We ran transition-state theory on HSE06-D3(BJ)//r2SCAN+rVV10 on the reaction [C6H5N]H* + Y(MeCp)3 → [C6H5N]Y(MeCp)2* + MeCpH (Y(MeCp)3 = tris(methylcyclopentadienyl)yttrium) at a full inhibitor layer of aniline (bound by aniline + OH* → C6H6N* + H2O; 4.2 per nm²) on amorphous HfO$_2$ surface with an OH density of 6.7 nm⁻² (surface cell area 1.19 nm², p = 10 Pa) (remark: not checked against measurements; from a constrained structure, not a true saddle; one patch of a glass that a learned potential made; with estimated vibrations) and found that its log10 of the rate constant of the reaction from the adsorbed state in s⁻¹ (250 °C) is -26.7.